Calculated properties

intermetallic Pt₄Ni₅PdCu₂ (I4mm) | DFT (PBEsol) | formation energy referenced to the P4/mmm phases of Pt₂Pd₃Cu and Pt₂Ni₃Cu -3.178 meV atom⁻¹ | ν (Hill average) 0.324 | polycrystalline longitudinal elastic wave velocity vl 4.913 km/s | transverse acoustic velocity vT in polycrystalline form 2.507 km/s | θD from the mean sound velocity 359.8 K